Computed values

Formula; Case; Functional; Remark; Result
gas-phase reaction Zr(MeCp)2Me(OMe) + HF → Zr(MeCp)MeF(OMe) + MeCpH; -; r²SCAN-D4//PBE0-D3(BJ); not checked against measurements; reaction enthalpy at 298 K -41.5 kJ/mol
gas-phase SiH2Cl2 activation by Co(CO)3 through oxidative addition to yield CoH(SiHCl2)(CO)3; -; r²SCAN-D4//ωB97X-D3(BJ); "the same calculation in ωB97M-V missed its lab check on transition metals' reaction enthalpies; the bond is only partly broken in the product"; reaction enthalpy at 298 K -76.7 kJ/mol
gas-phase addition of NH3 to MoO2Cl2 to form MoO(NH2)(OH)Cl2; -; PW6B95-D3(BJ)//ωB97X-D3(BJ); not checked against measurements; reaction enthalpy at 298 K 25.8 kJ/mol
the gas-phase reaction Al(CH3CH(CH3)O)(CH3)2 + cyclo[CH2SiH2CH2SiH2] → Al(CH2SiH2CH2SiH2OCH(CH3)2)(CH3)2; "second reactant: a molecular model of a carbosilane ring of two Si; surface modeled: a low-k organosilicate"; PBE0-D3(BJ)//ωB97X-D3(BJ); "not checked against measurements; the new group bends back onto the metal, which a surface may not allow; the bond is only partly broken in the product"; reaction enthalpy at 298 K -125.7 kJ/mol
gas-phase reaction BEt3 + H2O → BEt2(OH) + C2H6; -; CCSD(T)//PBE0-D3(BJ); -; reaction enthalpy at 298 K -134.9 kJ/mol
the gas-phase oxidative addition Pt(CH2CHCH2)2 + NH3 → PtH(CH2CHCH2)2(NH2); -; PW6B95-D3(BJ)//ωB97X-D3(BJ); the same calculation in ωB97M-V missed its lab check on transition metals' reaction enthalpies; reaction enthalpy at 298 K 135.3 kJ/mol
gas-phase reaction V(NHMe)4 → VH(NHMe)3 + HN=CH2; -; ωB97M-V//PBE0-D3(BJ); not checked against measurements; "reaction enthalpy at 298 K 196.2 kJ/mol; Gibbs energy of reaction at 298 K and 1 bar 140 kJ/mol; Gibbs energy of reaction at 500 K and 1 bar 102 kJ/mol; Gibbs energy of reaction at 700 K and 1 bar 65 kJ/mol"
the gas-phase reaction HfCl4 + cyclo[CH2SiH2CH2SiH2] → Hf(CH2SiH2CH2SiH2Cl)Cl3; "second reactant: a molecular model of a carbosilane ring of two Si; surface modeled: a low-k organosilicate"; PW6B95-D3(BJ)//ωB97X-D3(BJ); "not checked against measurements; the new group bends back onto the metal, which a surface may not allow; the bond is only partly broken in the product"; reaction enthalpy at 298 K -20.0 kJ/mol
gas-phase reaction Mo((CH3)3CN)2Cl2 → Mo((CH3)3CN)2Cl + Cl; -; ωB97M-V//PBE0-D3(BJ); not checked against measurements; reaction enthalpy at 298 K 400.8 kJ/mol
the gas-phase ligand exchange TiF4 + Al(CH3)3 → Ti(CH3)F3 + Al(CH3)2F; -; r²SCAN-D4//ωB97X-D3(BJ); not checked against measurements; reaction enthalpy at 298 K -6.5 kJ/mol
the gas-phase reaction HfCp2Cl2 + C6H5OH → Hf(OC6H5)Cp2Cl + HCl; "second reactant: a molecular model of a phenolic hydroxyl; surface modeled: an oxidised carbon mask, or a resist"; r²SCAN-D4//ωB97X-D3(BJ); not checked against measurements; reaction enthalpy at 298 K 18.3 kJ/mol
gas-phase reaction TaO(OiPr)3 → TaO(OH)(OiPr)2 + propene; -; PBE0-D3(BJ); not checked against measurements; "reaction enthalpy at 298 K 80.4 kJ/mol; reaction entropy at 298 K and 1 bar 193 J/(mol K)"
the gas-phase reaction Al(CH3)3 + SiF(OSiH3)3 → Al(CH3)2F + Si(CH3)(OSiH3)3; "second reactant: a molecular model of a fluoride; surface modeled: silica"; PW6B95-D3(BJ)//ωB97X-D3(BJ); not checked against measurements; reaction enthalpy at 298 K -55.6 kJ/mol
gas-phase reaction SnCl3(NHiPr) → SnCl3(NH2) + propene; -; ωB97M-V//PBE0-D3(BJ); not checked against measurements; "reaction enthalpy at 298 K 72.4 kJ/mol; Gibbs energy of reaction at 298 K and 1 bar 15 kJ/mol; Gibbs energy of reaction at 500 K and 1 bar -25 kJ/mol; Gibbs energy of reaction at 700 K and 1 bar -65 kJ/mol"
gas-phase NH3 activation by Co(CO)2(NO) through oxidative addition to yield CoH(NH2)(CO)2(NO); -; PBE0-D3(BJ)//ωB97X-D3(BJ); "the same calculation in ωB97M-V missed its lab check on transition metals' reaction enthalpies; spin-contaminated; a species has a lower, rearranged form; the path may end in a higher isomer of the product"; reaction enthalpy at 298 K 103.0 kJ/mol
gas-phase reaction SiH3(NH2) → SiH2 + NH3; -; ωB97M(2)//PBE0-D3(BJ); not checked against measurements; reaction enthalpy at 298 K 270.0 kJ/mol